NaGaGeSeS3 (P1) was studied in DFT-HSE06, where its energy relative to the composition-weighted average of NaGaGeS4 and NaGaGeSe4 in their I-4 forms equals 0.666 meV per atom.